Q: What does MS-B86bl give for PtPS (P213) (remark: doubtful: it includes the strain energy of another functional's geometry)?
A: The formation energy from the elements is -0.33 eV/atom.

Q: What does PBEsol+SOC give for a (110)-oriented surface of zircon-type praseodymium chromate(V) (film 5.1 angstroms in thickness)?
A: The density of states within about 0.2 eV of the Fermi energy is 1.158 states/eV per atom, the maximum local spin moment is 1.826 μ_B and the largest orbital moment magnitude on any atom is 1.257 μ_B.